1. one Nb atom on free-standing monolayer 1H-TaS2 with O in place of one S of the upper face: rev-vdW-DF2 (remark: the same calculation in r2SCAN+rVV10 missed its lab check) binding strength at the deepest site, measured from the isolated atom (positive if bound) 7.27 eV, saddle-point energy for passing through, measured from the free-atom limit -4.20 eV, energy of the Nb atom at its global minimum site, bulk Nb as reference 0.07 eV, E<sub>f</sub> of the penetration transition state (μ_Nb = bulk Nb) 3.14 eV, energy at the most stable site relative to an adatom on the pristine sheet -0.39 eV, energy at the through-sheet saddle point with respect to an adatom on the defect-free sheet 2.68 eV
2. one Nb atom on free-standing pristine monolayer 1T-SnS2: rev-vdW-DF2 on r2SCAN+rVV10 geometries (remark: the same calculation in r2SCAN+rVV10 missed its lab check; may not be converged) binding strength at the deepest site, measured from the isolated atom (positive if bound) 8.59 eV, saddle-point energy for passing through, measured from the free-atom limit -4.98 eV
3. single W atom on freestanding monolayer h-BN with a tetravacancy (one B and its three nearest neighbours missing): RPBE on r2SCAN+rVV10 geometries (remark: the same calculation in r2SCAN+rVV10 missed its lab check) binding strength at the deepest site, measured from the isolated atom (positive if bound) 2.54 eV, energy at the most stable site relative to an adatom on the pristine sheet -2.66 eV
4. cubic copper (Cu) in Fm-3m, C-H pair (interstitial C and interstitial H), 108-site supercell, 2.73 Å apart, sharing 2 host neighbours, C beside 6 Cu, H beside 6 Cu: PBEsol on rescaled r2SCAN geometries (remark: not checked against measurements) binding energy (positive for attraction) -0.056 eV
5. single Na atom on freestanding 1T-PtS<sub>2</sub> monolayer with one S vacancy in the top S layer: RPBE on r2SCAN+rVV10 geometries (remark: the same calculation in r2SCAN+rVV10 missed its lab check) binding strength at the deepest site, measured from the isolated atom (positive if bound) 2.05 eV, saddle-point energy for passing through, measured from the free-atom limit 1.16 eV, energy at the most stable site relative to an adatom on the pristine sheet -0.63 eV, energy at the through-sheet saddle point with respect to an adatom on the defect-free sheet 2.57 eV
6. one Na atom on defect-free freestanding single-layer 1H-MoS<sub>2</sub>: rev-vdW-DF2 on r2SCAN+rVV10 geometries (remark: the same calculation in r2SCAN+rVV10 missed its lab check) binding strength at the deepest site, measured from the isolated atom (positive if bound) 1.19 eV, saddle-point energy for passing through, measured from the free-atom limit 6.79 eV
7. single Y atom on a pristine graphene monolayer without a substrate: RPBE on r2SCAN+rVV10 geometries (remark: the same calculation in r2SCAN+rVV10 missed its lab check) binding strength at the deepest site, measured from the isolated atom (positive if bound) 0.95 eV, saddle-point energy for passing through, measured from the free-atom limit 6.97 eV
8. cubic aluminum (Al) in Fm-3m, Cu-F pair (Cu on Al's site and F off-centre on a vacant Al site), 108-site supercell, 4.51 Å apart, on lattice sites 4.88 Å apart, sharing 1 host neighbour, F beside 3 Al: RPBE on rescaled r2SCAN geometries (remark: the same calculation in r2SCAN missed its lab check on indium's pairs in Cu and Ag; takes r2SCAN's k-mesh correction, which is too large for this functional; may include binding to the vacancy beside F; may not be converged with the k-mesh) binding energy (positive for attraction) 0.075 eV
9. one Y atom on free-standing monolayer 1H-MoS<sub>2</sub> with O substituting both S atoms of one column: rev-vdW-DF2 on r2SCAN+rVV10 geometries (remark: the same calculation in r2SCAN+rVV10 missed its lab check) binding strength at the deepest site, measured from the isolated atom (positive if bound) 3.65 eV, saddle-point energy for passing through, measured from the free-atom limit 0.51 eV, energy at the most stable site relative to an adatom on the pristine sheet -1.12 eV, energy at the through-sheet saddle point with respect to an adatom on the defect-free sheet 3.05 eV
10. one V atom on free-standing monolayer h-BN with a four-atom hole (one N and its three neighbours) whose 6 rim atoms each carry one H: RPBE on r2SCAN+rVV10 geometries (remark: the same calculation in r2SCAN+rVV10 missed its lab check) binding strength at the deepest site, measured from the isolated atom (positive if bound) 0.31 eV, saddle-point energy for passing through, measured from the free-atom limit 0.69 eV, energy at the most stable site relative to an adatom on the pristine sheet -0.03 eV, energy at the through-sheet saddle point with respect to an adatom on the defect-free sheet 0.97 eV
11. isolated Co atom on substrate-free 1H-MoSe<sub>2</sub> single layer with a through-thickness Se divacancy, one Se atom missing from each face at the same lateral site: HSE06+rVV10 on r2SCAN+rVV10 geometries (remark: the same calculation in r2SCAN+rVV10 missed its lab check) binding strength at the deepest site, measured from the isolated atom (positive if bound) 3.15 eV, saddle-point energy for passing through, measured from the free-atom limit -1.21 eV, energy at the most stable site relative to an adatom on the pristine sheet -2.03 eV, energy at the through-sheet saddle point with respect to an adatom on the defect-free sheet -0.09 eV
12. one Ga atom on a perfect, vacancy-free 1T-HfS<sub>2</sub> ML sheet (freestanding): RPBE on r2SCAN+rVV10 geometries (remark: the same calculation in r2SCAN+rVV10 missed its lab check) binding strength at the deepest site, measured from the isolated atom (positive if bound) 1.83 eV